Simulation summary

| Compound | Symmetry | Theory | Result |
|---|---|---|---|
| Y2Ni2Sn | P4/mbm | DFT (r2SCAN) | density of states at the Fermi energy including spin-orbit interaction 0.53 per eV per atom |
| Sn3ZnBa2 | Pmm2 | DFT (r2SCAN) | density of states at the Fermi energy including spin-orbit interaction 0.43 per eV per atom |
| ordered ScZrSb0.5As0.5 | I4mm | DFT (r2SCAN) | density of states at the Fermi energy including spin-orbit interaction 0.98 per eV per atom |
| GaTaPt2 | P6_3/mmc | DFT (r2SCAN) | density of states at the Fermi energy including spin-orbit interaction 0.56 per eV per atom |
| Ir3MgB2 | P6/mmm | DFT (r2SCAN) | density of states at the Fermi energy including spin-orbit interaction 0.15 per eV per atom; cohesive energy with SOC 5.95 eV/atom |
| Ga2Au6Sr | C2/m | DFT (r2SCAN) | density of states at the Fermi energy including spin-orbit interaction 0.31 per eV per atom |
| Fe8Ta3Zr | R3m | DFT (r2SCAN) | density of states at the Fermi energy including spin-orbit interaction 0.85 per eV per atom; cohesive energy with SOC 5.51 eV/atom |
| Pt2PaLi2 | R-3m | DFT (r2SCAN) | density of states at the Fermi energy including spin-orbit interaction 0.65 per eV per atom |
| Ta2V3C4 | C2/m | DFT (r2SCAN) | density of states at the Fermi energy including spin-orbit interaction 0.41 per eV per atom; cohesive energy with SOC 7.19 eV/atom |
| IrMg4Ge | C2/c | DFT (r2SCAN) | density of states at the Fermi energy including spin-orbit interaction 0.52 per eV per atom |
| Sc2TaRu3 | Cmmm | DFT (r2SCAN) | density of states at the Fermi energy including spin-orbit interaction 0.28 per eV per atom; cohesive energy with SOC 6.32 eV/atom |
| Ir5NiFe4 | C2/m | DFT (r2SCAN) | density of states at the Fermi energy including spin-orbit interaction 0.75 per eV per atom; cohesive energy with SOC 5.60 eV/atom |
| PbLaH | Cmcm | DFT (r2SCAN) | density of states at the Fermi energy including spin-orbit interaction 0.26 per eV per atom |
| Ir3ZrY2 | P-3m1 | DFT (r2SCAN) | density of states at the Fermi energy including spin-orbit interaction 0.59 per eV per atom; cohesive energy with SOC 6.32 eV/atom |
| Nb2Co3Ir3 | Amm2 | DFT (r2SCAN) | density of states at the Fermi energy including spin-orbit interaction 0.59 per eV per atom; cohesive energy with SOC 6.08 eV/atom |
| ordered HfTe1.5Se0.5 | P-3m1 | r2SCAN+rVV10 | density of states at the Fermi energy including spin-orbit interaction 0.11 per eV per atom |
| ZnMoNbHf | P4mm | DFT (r2SCAN) | density of states at the Fermi energy including spin-orbit interaction 0.74 per eV per atom |
| Sn3Cu8Mg | P3m1 | DFT (r2SCAN) | density of states at the Fermi energy including spin-orbit interaction 0.27 per eV per atom |
| Pt3LaGe2 | C2/m | DFT (r2SCAN) | density of states at the Fermi energy including spin-orbit interaction 0.51 per eV per atom |
| La6SnSe5 | C2/m | r2SCAN+rVV10 | density of states at the Fermi energy including spin-orbit interaction 0.47 per eV per atom |
| Ga3Zn3Hf2 | Pmmm | DFT (r2SCAN) | density of states at the Fermi energy including spin-orbit interaction 0.24 per eV per atom |
| SnAu2Ag8 | C2/m | DFT (r2SCAN) | density of states at the Fermi energy including spin-orbit interaction 0.27 per eV per atom |
| Ir2Ta3Ti3 | R32 | DFT (r2SCAN) | density of states at the Fermi energy including spin-orbit interaction 0.62 per eV per atom; cohesive energy with SOC 6.77 eV/atom |
| Ta2ScO6 | P321 | DFT (r2SCAN) | density of states at the Fermi energy including spin-orbit interaction 0.35 per eV per atom; cohesive energy with SOC 7.19 eV/atom |
| Au2PoS | Cm | r2SCAN+rVV10 | density of states at the Fermi energy including spin-orbit interaction 0.15 per eV per atom |
| Rb2Pa2PuSe6 | C2/m | r2SCAN+rVV10 | density of states at the Fermi energy including spin-orbit interaction 0.48 per eV per atom |
| TaVW14 | Cmmm | DFT (r2SCAN) | density of states at the Fermi energy including spin-orbit interaction 0.33 per eV per atom; cohesive energy with SOC 7.46 eV/atom |
| InPtRu2Sc4 | R-3m | DFT (r2SCAN) | density of states at the Fermi energy including spin-orbit interaction 0.30 per eV per atom |
| SnCu2Hf2 | P4/mbm | DFT (r2SCAN) | density of states at the Fermi energy including spin-orbit interaction 0.30 per eV per atom |
| InNi4Sr2Sb3 | P-4m2 | DFT (r2SCAN) | density of states at the Fermi energy including spin-orbit interaction 0.58 per eV per atom |
| YMg11Au | C2/m | DFT (r2SCAN) | density of states at the Fermi energy including spin-orbit interaction 0.36 per eV per atom |
| Zn8Pt | I4/mmm | DFT (r2SCAN) | density of states at the Fermi energy including spin-orbit interaction 0.23 per eV per atom; cohesive energy with SOC 2.03 eV/atom |